Calculated properties

harmonic transition-state theory on r²SCAN+rVV10//rev-vdW-DF2 gives the surface reaction SiCl2F_ads → SiCl2_ads + F_ads on Ti5Si3(0001), Si/Ti termination (remark: the same calculation in rev-vdW-DF2 missed its lab check on barriers; run without spin, with rev-vdW-DF2's change with spin added; the program warned about an electronic state; the barrier may be too low, as DFT didn't follow the whole path) a log10 k_fwd (s⁻¹) at 200 °C of 4.0, a log10 k_fwd (s⁻¹) at 300 °C of 5.6, a log10 k_fwd (s⁻¹) at 400 °C of 6.7 and a log10 of the reverse rate coefficient in s⁻¹ per surface site at 300 °C, for unit coverages of the reacting species of -4.2.

RPBE//r²SCAN+rVV10 gives the reaction C(CH3)3* → H* + CH2C(CH3)2(g) (β-hydride elimination; the group's β H atom goes to a surface P atom that is bonded to its site) at the two atoms of one dimer (In-C(CH3)3 and bare P) on otherwise adsorbate-free InP(001) in the 2×4 mixed-dimer structure (2.77 nm² slab cell) (remark: not checked against measurements) a net reaction energy to the desorbed, separated products of 0.10 eV, a ΔE_rxn (adsorbed products, before desorption) of 0.05 eV and an E_des (product) of 0.06 eV.

DFT (PBEsol) predicts that a 6-atom Sn cluster on H-terminated Ru(0001), H in fcc sites at full monolayer coverage (most stable configuration found, no reaction with the surface) (remark: the same calculation in r2SCAN+rVV10 missed its lab check; a larger cell may hold a lower, longer shape; rests on an intact structure that is metastable against reacting with the surface; the program warned about an electronic state) has an average binding energy per atom of the supported cluster, free-atom reference (positive = bound) of 3.67 eV.

PBE0-D3(BJ) on r²SCAN+rVV10 geometries predicts that the reaction Si-O + HBr → Si-Br + H-O of one molecule with one Si-O bond in vitreous La2Si2O7 (at one typical 1.63 Å bond of the attacked SiO4 unit, leaving O shared by 1 Si and 2 La, its other bonds at 103° and 134° to this one) (remark: a learned potential made the glass; the molecule splits at another bond first) has a theoretical Γ-point band gap of the product supercell of 6.88 eV.

RPBE//rev-vdW-DF2 gives the reaction Ru(acac)2(CO)2* → Ru(acac)(CO)2* + acac* on Ru/Si-terminated CsCl-type RuSi(110) (acac: acetylacetonate) (remark: this method puts whole depositions too far uphill) a reaction energy for separately adsorbed reactants and products of -1.36 eV.

DD-r²SCAN predicts that substitutional arsenic on the tellurium site in zinc-blende cadmium telluride [F-43m] (total magnetic moment 1 μB for q = 0 and 0 μB for q = -1) (remark: one charge is never the lowest (negative U); such values missed their lab check) has an E_em^vert (e⁻ capture, initial q = 0) of 1.33 eV and a vertical excitation energy from the VBM to the defect level, initial charge state 0 of 0.47 eV.

a mean-field microkinetic model on r²SCAN+rVV10//rev-vdW-DF2 (worse than guessing on published processes) predicts that thermal ALD of Ir on Ir(100) from Ir(cod)Cp, then O2, then H2 (doses: 10 Pa for 2 s then 100 Pa for 10 s then 100 Pa for 10 s, with 5 s purges, cod: 1,5-cyclooctadiene) (remark: this model missed its lab check; the model has no sink for the precursor's carbon, so any that stays limits growth; no growth of Ir, with solid C favoured; that may be false, as this functional puts deposition too far uphill) has a net per-cycle Ir growth at 100 °C of 0.00 atoms/nm².

PW6B95-D3(BJ)//ωB97X-D3(BJ) predicts that the gas-phase reaction HfCp2Cl2 + Si(OH)(NH2)3 → Hf(OSi(NH2)3)CpCl2 + CpH (second reactant: a molecular model of a silanol on nitride; surface modeled: silicon nitride) (remark: not checked against measurements; the new group bends back onto the metal, which a surface may not allow) has a Δ_rH(298 K) of -26.0 kJ mol⁻¹.

HSE06-D3(BJ)//r²SCAN+rVV10 predicts that the reaction N-Zr(C5H5)(NH2)(NMe2)* + NH3 → N-Zr(C5H5)(NH2)2* + HNMe2 (co-reactant's ligand exchange; following N-H* + ZrCp(NMe2)3 → N-Zr(C5H5)(NMe2)2* + HNMe2 and then N-Zr(C5H5)(NMe2)2* + NH3 → N-Zr(C5H5)(NH2)(NMe2)* + HNMe2; the grafted Zr is bonded to one NH of the surface) on β-Si3N4(0001) with 6.0 NH2 and 6.0 NH per nm² (1.50 nm² cell) has a slab LUMO energy relative to vacuum after the reaction step (any gaseous product removed) of -0.83 eV.

HSE06 ΔSCF on r²SCAN+rVV10 geometries predicts that a surface O atom (bonded to H and Ti, and to Mo of the adsorbate; donating an H bond to O; 0.1 Å above the adsorbate-free surface's top heavy atom) beside intact adsorbed MoOCl4 on anatase TiO2(001) hydroxylated to 4.7 terminal OH groups/nm² (θ = 0.78 nm⁻²) (remark: its lab check passed, but had no case like this; the real surface's full reconstruction is left out) has an E_B(O 1s) (adsorbate-free surface E_vac = 0, calibrated to one experimental line) of 536.60 eV and a XPS chemical shift of O 1s from the substrate component of 0.84 eV.

rev-vdW-DF2//r²SCAN+rVV10 predicts that the etch step *OH + *OH → *O + H2O(g) (H2O forming from OH and a neighbouring OH; once the site has reacted with 2 HCl) on clean α-Al2O3(1-102) surface (periodic slab with a lateral area of 1.22 nm²) (remark: not checked against measurements; a better way to the gas may need less; the initial surface may have a lower form) has a ΔE_overall (maximum of later-state minus earlier-state energy, incl. desorption) of 3.70 eV.

r²SCAN+rVV10 predicts that the etch step CF3I(g) → CF3 (on 1 O) + I (on 3 In) (CF3I breaking its C-I bond) on adsorbate-free bixbyite In2O3(111) (periodic slab with a lateral area of 1.78 nm²) (remark: charges from the smooth valence density) has a Bader charge of the reacting In atom at the transition state of 1.86 e, a Bader charge of the reacting O atom at the transition state of -1.13 e, a Bader charge of the reacting C atom at the transition state of 2.19 e and a Bader charge of the reacting I atom at the transition state of -0.33 e.

r²SCAN on HSE06 geometries predicts that substitutional indium on the hafnium site next to substitutional fluorine on the oxygen site in m-hafnium dioxide (charge -1, spin 1/2, on the O site with 3 Hf at a mean 2.08 Å, about C1 symmetry, nucleus: O with 2 Hf at 2.01 to 2.02 Å and 1 In at 2.29 Å, 2.29 Å from the atom with the most spin) (remark: this charge is never the stable one) has a C_Q(¹⁷O) of 0.84 MHz and an integrated spin magnetization in the atom's Voronoi volume of 0.038 electrons.

CCSD(T)//ωB97X-D3(BJ) predicts that the gas-phase ion-pair formation e⁻ + Co(CO)(NO)(CNMe) → Co(CO)(CNMe)⁺ + NO⁻ + e⁻ (CNMe: methyl isocyanide) (remark: not checked against measurements; some of this molecule's thresholds have a large triples correction) has a thermodynamic energy threshold E_thr at 0 K of 7.82 eV.

hybrid DFT (HSE06) gives a Si vacancy near the interface of SiO2 on 4H-SiC(1-100) (1.9 Å into the 4H-SiC from interface 1, at a site bonded to 4 C) (remark: one site in one model; this method missed its lab check) an ε(-2/-3) − E_VBM, 4H-SiC of 3.03 eV, a (-2/-3) level below E_C of 4H-SiC of 0.11 eV, a defect level (-2/-3) above E_V of a-SiO2 of 5.18 eV and a (-2/-3) charge transition level below the CBM of amorphous SiO2 of 2.29 eV.

PBEsol on HSE06 geometries gives a nitrogen vacancy next to substitutional magnesium on the aluminum site in 2H-aluminum nitride (q = +1, S = 1/2, approximate Cs symmetry) a summed spin population Σρ(Al) of 0.56 electrons, a summed spin population Σρ(Mg) of 0.14 electrons and a summed spin population Σρ(N) of 0.29 electrons.

BEEF-vdW on rescaled rev-vdW-DF2 geometries gives Zr in place of one Ni atom 2.0 Å below the ferromagnetic Ni(111) surface (remark: the same calculation in rev-vdW-DF2 missed its lab check on pure metals) a formation energy of substitutional Zr on the Ni site, referenced to solid Zr and ferromagnetic solid Ni of -1.20 eV and an energy of the impurity at this site relative to the same kind of site 4.0 Å deep (negative means more stable here) of -0.33 eV.

rev-vdW-DF2 gives the reaction RhCp(CO)* → Rh(Cp)* + CO* on Rh(100) a d_TS(Rh-O), breaking bond of 2.84 angstrom, a transition-state imaginary-mode wavenumber with immobile slab atoms, sign dropped of 83 cm-1, a Bader charge on the adsorbate in the transition state (net) of -0.44 e and a ΔE_ZPE‡ for the forward reaction of 0.00 eV.

DFT (r2SCAN) gives a Zn atom (bonded to 4 O; 3.74 Å from the defect) at an O vacancy (charge 0; the missing O was bonded to 1 Ga and 2 Zn; nearest metals Zn at 1.4 Å, Ga at 1.7 Å, Zn at 1.9 Å, Ga at 3.1 Å and Ga at 3.4 Å) in amorphous Ga-Zn oxide (Ga:Zn = 1:1) (remark: such values missed their lab check; a learned potential made the glass) a ⁶⁷Zn NQCC (C_Q) of 38.3 MHz and a quadrupole asymmetry parameter η of 0.12.

optB88-vdW//rev-vdW-DF2 predicts that the reaction MoO2I2(g) + 2 N2H4(g) → Mo(s) + 2 H2(g) + I2(g) + 2 N2(g) + 2 H2O(g) (remark: this method missed its lab check, putting depositions too far uphill) has a reaction energy (electronic) of 0.19 eV, a Δ_rG at 200 °C, p_i = 1 bar for every gas of -2.86 eV, a Δ_rG at 300 °C, p_i = 1 bar for every gas of -3.37 eV and a Δ_rG at 400 °C, p_i = 1 bar for every gas of -3.88 eV.

r²SCAN on HSE06 geometries predicts that substitutional tin on the gallium site next to substitutional iron on the gallium site in wurtzite gallium(III) nitride [P63mc] (charge +1, spin 5/2, about Cs symmetry, nucleus: N with 3 Ga at 1.95 Å and 1 Fe at 1.96 Å, 1.96 Å from the atom with the most spin, mean of 2 alike) (remark: in a test radical the isotropic part was over 25% off the all-electron value) has an isotropic part of the nitrogen-14 hyperfine tensor of 6.00 MHz and an axial part b of the ¹⁴N hyperfine interaction (A∥ = a_iso + 2b) of 1.03 MHz.

r²SCAN on HSE06 geometries predicts that substitutional gallium on the hafnium site next to substitutional aluminum on the zirconium site in ordered Hf0.5Zr0.5O2 [Pc] (polar orthorhombic phase, Hf and Zr in alternate (001) planes, charge -1, spin 1/2, about C1 symmetry, nucleus: O with 1 Al at 1.95 Å and 1 Zr at 2.42 Å, with the most spin) (remark: this charge is never the stable one) has a C_Q(¹⁷O) of -13.0 MHz and an integrated spin magnetization in the atom's Voronoi volume of 0.814 electrons.

DFT (r2SCAN) predicts that an O atom (bonded to 2 In and 2 Ga; to 1 In and 2 Ga without the defect; 4.00 Å from the defect) at interstitial H (charge +1; as a hydroxyl; nearest metals Ga at 2.5 Å, In at 2.7 Å, In at 2.7 Å, Ga at 2.8 Å and In at 3.1 Å) in amorphous In-Ga oxide (In:Ga = 1:1) (remark: such values missed their lab check; a learned potential made the glass) has a NQCC C_Q for ¹⁷O of 3.56 MHz and a quadrupole asymmetry parameter η of 0.49.

ωB97M-V/SMD//B3LYP-D4 gives the second transition state in the aqueous cleavage of the Si-O bond of Si(OH)2-O in the ring Si(OH)2O(SiH2O)3 (a cluster model of SiO2) by two HF (3 further explicit waters, etchant at 1 mol/L, its parts already together, associative path; at this point: H transfer) a Wiberg bond order (WBO) of the silicon–oxygen bond to the leaving group of 0.69, an IAO charge on the central Si atom of 1.92 e and a charge of the departing O atom in the intrinsic atomic orbital basis of -1.02 e.